{"formula": "CdSiSb2", "sg": "P4/mmm, no. 123", "xc": "DFT-PBEsol", "calculated band gap [eV]": 0.00}
{"formula": "LiPrTl2", "sg": "R-3m", "xc": "WC", "remark": "doubtful", "electronic DOS in a window of about ±0.4 eV centered on the Fermi energy [states/eV per atom]": 1.744}
{"formula": "Sc5FeN6", "sg": "P-3m1", "xc": "DFT-r2SCAN", "maximum spin magnetic moment on a single atom [μ_B]": 1.081}
{"formula": "Ag2MnV2F14", "sg": "C2/m, no. 12", "xc": "DFT-r2SCAN", "magnetic moment per atom [Bohr magnetons per atom]": 0.37}
{"formula": "ZnReS4", "sg": "P2/m, no. 10", "xc": "PET-OMat-S (machine-learned potential)", "softest optical mode frequency at q = 0 (negative if unstable) [cm^-1]": 74.87}
{"formula": "Ga2Al4NP5", "sg": "P3m1", "xc": "GFN1-xTB (tight binding)", "remark": "without LO-TO splitting", "highest phonon wavenumber at q = 0 (without LO–TO splitting) [cm^-1]": 526}
{"formula": "silver chromite", "sg": "C2/m, no. 12", "xc": "DFT-PBE", "largest normal-mode wavenumber at the simulation cell's Brillouin-zone center [cm^-1]": 582.7, "maximum spin magnetic moment on a single atom [μ_B]": 2.317}
{"formula": "PbGeO2", "sg": "Cm, no. 8", "case": "P = 0.5 GPa", "xc": "DFT (LDA)", "mean atomic volume [Å3/atom]": 15.9}